Computed values

InGaZnO4 in the amorphous state, O atom (bonded to 2 Ga and 1 Zn; 3.45 Å from the defect) at an O vacancy (charge +2; the missing O was bonded to 1 In and 2 Ga; nearest metals Ga at 1.9 Å, Ga at 2.2 Å, In at 2.3 Å, Zn at 2.8 Å and Zn at 2.9 Å)
functional: LAK on r2SCAN geometries
remark: such values missed their lab check; a learned potential made the glass
quadrupole coupling C_Q of ¹⁷O: 4.13 MHz

the gas-phase dissociation Ga(GeH3)Cl2 → Ga(GeH3)Cl + Cl
functional: ωB97M-V//ωB97X-D3(BJ)
remark: not checked against measurements
bond dissociation energy at 0 K: 4.23 eV

a-HfO2 with OH coverage of 6.7 nm⁻², surface O atom (bonded to 3 Hf; 3.9 Å below the adsorbate-free surface's top heavy atom) beside intact adsorbed ZrCp(NMe2)3, surface concentration Γ = 0.84 nm⁻²
functional: r2SCAN+rVV10
remark: one small patch, and a learned potential made the glass; a bond of the surface opens
shortest bond length O-Hf: 1.99 Å
longest bond length O-Hf: 2.18 Å

amorphous oxide with a metal composition of In:Ga:Zn = 1:3:2, In atom (bonded to 6 O at 2.09 to 2.43 Å), sample 2, generated by quenching, no defect introduced
functional: r²SCAN
remark: such values missed their lab check, which had only other elements; a learned potential made the glass
quadrupole coupling C_Q of ¹¹⁵In: -191 MHz
field-gradient asymmetry η: 0.31

gaseous Zr(OMe)4(NHMe2)
functional: PBE0-D3(BJ)
dipole moment: 1.50 D
HOMO energy: -7.11 eV
calculated HOMO-LUMO gap: 6.83 eV
zero-point energy: 682.7 kJ/mol
standard entropy at 298 K: 650 J/(mol K)
harmonic wavenumber of the strongest infrared band: 1192 cm-1

Ga2O3 in the amorphous state, O atom (neighbours Ga at 1.85 Å (which has 4 O), Ga at 1.89 Å (4 O), Ga at 1.96 Å (5 O); 3.46 Å from the defect) at an O vacancy holding one H (charge 0; as H on metal; the missing O was bonded to 3 Ga; nearest metals Ga at 1.6 Å, Ga at 2.0 Å, Ga at 2.1 Å, Ga at 3.3 Å and Ga at 3.4 Å)
functional: HSE06 on r2SCAN geometries
remark: not checked against measurements; a learned potential made the glass; this form is never the stable one in HSE06
isotropic ¹⁷O hyperfine coupling: -57.8 MHz
principal ¹⁷O hyperfine value (smallest in size): -50.2 MHz
principal ¹⁷O hyperfine value (middle in size): -50.4 MHz
principal ¹⁷O hyperfine value (largest in size): -72.8 MHz

aqueous reaction of the HF2⁻ anion with Zn(OH)(H2O)2-OGa(OH)2(H2O) (a model cluster for oxides of In, Ga, Zn or Sn, including IGZO and ITO) that breaks the Zn-O bond, 3 extra explicit H2O, [etchant] = 1 M, incoming ligand coordinates to the metal first
functional: ωB97M-V/SMD//B3LYP-D4
remark: this method missed its lab check; includes the metal's uptake of water; the metal may hold too few waters; forms with a further bridge, which can be much lower, were left out
electronic energy of the reactant complex relative to the separated reactants: -99.0 kJ/mol
electronic energy of the first transition state relative to the separated reactants (Zn-F forms): -86.0 kJ/mol
electronic energy of the first intermediate relative to the separated reactants (with the bond whole and a new group other than water on the metal): -103.3 kJ/mol
electronic energy of the second transition state relative to the separated reactants (Zn-F forms): -94.3 kJ/mol
electronic energy of the second intermediate relative to the separated reactants (with the bond whole and a new group other than water on the metal): -95.5 kJ/mol
electronic energy of the third transition state relative to the separated reactants (Zn-O breaks): -83.4 kJ/mol

gaseous RuBr, name: ruthenium monobromide
functional: binary-encounter-Bethe (BEB) theory on Hartree-Fock orbitals with an ωB97M-V threshold
remark: not checked against measurements; its ionization threshold is unsure; Hartree-Fock's electronic state may differ from DFT's
total electron-impact ionization cross section at 70 eV: 10.6 Å²
total electron-impact ionization cross section at 100 eV: 10.0 Å²
total electron-impact ionization cross section at 200 eV: 7.78 Å²
total electron-impact ionization cross section at 500 eV: 4.52 Å²
total electron-impact ionization cross section at 1000 eV: 2.73 Å²

phosphosilicate glass with one P to eight Si (modelled as Si32P4O74), reaction Si-O + H2 → Si-H + H-O of one molecule with one Si-O bond, at one 1.62 Å bond picked as typical, with the attacked Si bonded to 4 O, and the leaving O to 2 Si at an angle of 148° to the bond, before the molecule comes
functional: r2SCAN+rVV10
remark: the glass is a bond-switching model
Bader charge of the attacked Si: 3.28 e
Bader charge of the leaving O: -1.64 e

NiAl(110) (clean surface), C atom (bonded to 3 H and N; one of 2 alike) of intact adsorbed SiH3(NMe2), surface concentration Γ = 1.08 nm⁻²
functional: r2SCAN on r2SCAN+rVV10 geometries
Bader charge of C (ground state): 0.30 e
Bader charge of C (with the core hole, counting its charge): -0.80 e
adsorbate's gain of Bader electrons with the core hole (which overstates the charge transfer): 0.48

Lu5Ge3 (P63/mcm), geometry optimized at the r²SCAN level
functional: r2SCAN + Boltzmann transport with a constant relaxation time
remark: this method missed its lab check on Hall coefficients for a constant mean free path
ordinary weak-field Hall coefficient at 295 K (negative if electron-like) (field along a): -17.1 ×10⁻¹⁰ m³/C
ordinary weak-field Hall coefficient at 295 K (negative if electron-like) (field along c): -24.6 ×10⁻¹⁰ m³/C
ordinary weak-field Hall coefficient at 295 K (negative if electron-like) (averaged over directions): -19.6 ×10⁻¹⁰ m³/C

c-BP, B-site Si
functional: HSE
remark: a further charge may be stable; this method missed its lab check
highest stable charge: 1 e
lowest stable charge: 0.00 e

gaseous AlMe2(NHtBu), name: (tert-butylamido)dimethylaluminium
functional: binary-encounter-Bethe (BEB) theory on Hartree-Fock orbitals with an ωB97M-V threshold
remark: not checked against measurements
electron-impact ionization rate coefficient (Maxwellian electrons, kT = 2 eV): 5e-16 m³/s
electron-impact ionization rate coefficient (Maxwellian electrons, kT = 3 eV): 4e-15 m³/s
electron-impact ionization rate coefficient (Maxwellian electrons, kT = 5 eV): 2.7e-14 m³/s
electron-impact ionization rate coefficient (Maxwellian electrons, kT = 10 eV): 1.5e-13 m³/s

sphalerite-structure AlN:(Zn,Ta) with 16.7 at.% Zn and 8.33 at.% Ta relative to all cations, stress-free, Al36Zn8Ta4N48 SQS supercell, one configuration
functional: HSE06 on r2SCAN+rVV10 geometries
remark: not checked against measurements
energy relative to the wurtzite phase: 97.5 meV per formula unit

amorphous SiO2 with a free OH density of 1.4 nm⁻², etch step (*O)3Si(OH) + H2O(g) → (*O)2Si(OH)2 + *OH (H2O breaking the Si-O back bond), at the silicon atom originally bound to oxygen at 1.62, 1.64, 1.64 and 1.66 Å, with the 1.66 Å bond being cleaved, 1.45 nm² slab model
functional: r2SCAN+rVV10
remark: one patch of a glass that a learned potential made; one site of one small amorphous model; other bonds change too; the surface is metastable, as it has a lower form
length of the new Si-O bond in the product: 1.62 Å
length of the new O-H bond in the product: 0.97 Å

polar orthorhombic (Pca21) Hf0.5Zr0.5O2 with Y on 3.12% of the cation sites, Sc on 3.12% of the cation sites and compensating vacancies on 1.56% of the O sites, stress-free, one quasi-random Hf15Zr15YScO63 cell
functional: GGA-PBEsol
remark: not checked against measurements
Hill bulk modulus: 210 GPa
Hill shear modulus: 101 GPa

CoCp(CO)2 adsorbed on bare RuAl(110), 1.00 intact molecules per nm²
functional: rev-vdW-DF2
shortest bond from adsorbate C to surface Ru: 1.99 Å

ZnO, Zn-site Al neighboring a missing Zn atom, charge 0, spin 1/2, about C1 symmetry, nucleus: Zn with 4 O at 1.93 to 2.00 Å, 2.0 Å from the atom with the most spin
functional: HSE
remark: the isotropic part lacks core polarization
isotropic ⁶⁷Zn hyperfine coupling a: -17.9 MHz
axial ⁶⁷Zn hyperfine coupling b (A∥ = a + 2b): -1.62 MHz

BN (F-43m), N-site O, total magnetic moment 1 μB for q = 0 and 0 μB for q = -1
functional: HSE
remark: one charge is never the lowest (negative U)
transition level above valence band (0/-1): 5.40 eV
transition level below conduction band (0/-1): 0.39 eV

As2Se3 (C2/m), As-site Ru, 4i Wyckoff site, 6 Se neighbours, mean distance 2.68 Å
functional: r2SCAN+rVV10
remark: the spin is unsure
unpaired electrons (charge +1): 2
unpaired electrons (charge 0): 1
unpaired electrons (charge -1): 0.0
unpaired electrons (charge -3): 0.0
local moment on the Ru atom (charge +1, in its PAW sphere): 0.87 μB
local moment on the Ru atom (charge 0, in its PAW sphere): 0.61 μB

AlAs, As-site Sn, charge -1, defect conc. 1E20 cm-3, w/o free-carrier scattering
functional: r2SCAN + T-matrix and Boltzmann transport
remark: this method missed its lab check on dopants that give free carriers; the defect's scattering is probably a little low
mean phonon-defect scattering rate from the force-constant change alone (0.5 THz): 0.0059 ns⁻¹
mean phonon-defect scattering rate from the force-constant change alone (1 THz): 0.10 ns⁻¹
mean phonon-defect scattering rate from the force-constant change alone (1.5 THz): 0.67 ns⁻¹
mean phonon-defect scattering rate from the force-constant change alone (2 THz): 3.9 ns⁻¹
mean phonon-defect scattering rate from the force-constant change alone (3 THz): 57 ns⁻¹
mean phonon-defect scattering rate from the force-constant change alone (4 THz): 37 ns⁻¹

interstitial H in amorphous In-Ga-Zn-O with an In:Ga:Zn atomic ratio of 1:1:2, averaged across samples
functional: HSE06 (relaxed in HSE06)
remark: a learned potential made the glass; not checked against measurements; the RPA puts such levels lower in energy; some of its traps are shallow in r2SCAN, and may ionise in a larger cell
transition level below conduction band (+1/-1, between each charge's most stable site): -0.45 eV

an NbOI2-type monolayer of NbOI2, at +2% biaxial strain, uniform polarization reversal at fixed lattice
functional: HSE06 on r2SCAN+rVV10 geometries
remark: not checked against measurements; not at this method's own saddle
switching barrier: 113.77 meV per 8-atom cell

the gas-phase reaction AsH2(OMe) → AsH3 + HCHO
functional: PBE0-D3(BJ)
remark: not checked against measurements
reaction enthalpy at 298 K: 70.7 kJ/mol
reaction entropy at 298 K and 1 bar: 145 J/(mol K)

one Mo atom on suspended single-layer 1H-WSe2 with one O substituting for Se on the upper side
functional: rev-vdW-DF2 on r2SCAN+rVV10 geometries
remark: the same calculation in r2SCAN+rVV10 missed its lab check
energy relative to the free atom (at the transition state for passing through): -0.65 eV
energy relative to an adatom on the pristine sheet (at the transition state for passing through): 0.18 eV

reaction of the OH⁻ anion with Si(NH2)3–CH2SiH3 (model compound for SiCN) that cleaves the Si–C linkage in water, 3 extra explicit H2O, [etchant] = 1 M, associative pathway
functional: PBE0-D3(BJ)/SMD//B3LYP-D4
remark: this method missed its lab check
Gibbs energy of the reactant complex relative to the separated reactants (25 °C): 23.8 kJ/mol
Gibbs energy of the first transition state relative to the separated reactants (Si-O forms, 25 °C): 70.5 kJ/mol
Gibbs energy of the intermediate relative to the separated reactants (adduct, 25 °C): 49.3 kJ/mol
Gibbs energy of the second transition state relative to the separated reactants (Si-C breaks and H transfer, 25 °C): 103.9 kJ/mol
Gibbs energy of the product complex relative to the separated reactants (25 °C): -71.6 kJ/mol

second transition state in the aqueous cleavage of the Sn-O bond of Sn(OH)3-OGa(OH)2(H2O) (a cluster model of an oxide of In, Ga, Zn or Sn, such as IGZO or ITO) by HF with H3O⁺, 3 further explicit waters, etchant at 1 mol/L, its parts already together, a path on which the metal first binds the new group; at this point: 2 H transfers
functional: ωB97M-V/SMD//B3LYP-D4
Sn-O Wiberg bond order (bond to the leaving group): 0.22
intrinsic atomic orbital charge on the central Sn: 2.01 e
intrinsic atomic orbital charge on the leaving O: -0.74 e

Ir(100) with one Ir atom 3.8 Å below the surface replaced by Sb
functional: rev-vdW-DF2
remark: the real surface reconstructs, unlike this one
height of Sb above the clean surface's top atoms: -3.75 Å
displacement of Sb from the lattice site: 0.02 Å
distance from Sb to the nearest Ir: 2.77 Å
Bader charge of Sb: 0.91 e
largest displacement of a host atom: 0.08 Å

amorphous Si3N4 with 4.3 NH2 and 4.3 NH per nm², etch step (*N)2(*NH)SiF + HF(g) → (*N)2SiF2 + *NH2 (HF breaking the Si-N back bond (to *NH), with a neighbouring group of the surface as the proton's relay), at the Si that starts bonded to F at 1.61, N at 1.70, N at 1.78 and N at 1.82 Å, whose 1.70 Å bond breaks, 1.16 nm² cell
functional: r2SCAN+rVV10
remark: one patch of a glass that a learned potential made; one site of one small amorphous model; the surface is metastable, as it has a lower form
calculated gap of the thin slab with its surface states (before the step): 3.86 eV

Pca2_1 ZrO2 (011) slab in vacuum (4 cation layers), polarization along c, 1 F⁻ adsorbed on the positive surface and 1 O replaced by F on the negative surface per 38 Å² cell
functional: r2SCAN+rVV10
remark: not checked against measurements; rough, as the bare film leaves this phase
energy change from the bare film (per pair of charges put on the faces, taking up HF and giving off H2O, negative if favorable): -1.843 eV

AlSb, interstitial Ta atom, dopant-favourable growth limit, μ_Ta − μ_Ta(elemental) = -0.37 eV
functional: r2SCAN+rVV10 with HSE06 band edges
remark: a lower state may be missing; an unsure finite-size correction; not checked against measurements
formation energy with Fermi level at valence band top (charge +3): 2.49 eV

interstitial Si near the interface of SiO2 on Si3N4, 6.6 Å into the amorphous Si3N4 from interface 2, bonded to 4 N at charge +4, bonded to 1 H + 2 N + 1 Si at charge -2
functional: HSE
remark: one site in one model
net spin moment (charge state -1): 1 μB
length of the Si atom's shortest bond, to N (charge state -1): 1.702 Å
intrinsic atomic orbital (IAO) charge of the Si atom (charge state -1): 0.74 e
largest Hirshfeld spin of one atom, on Si (charge state -1): 0.52 μB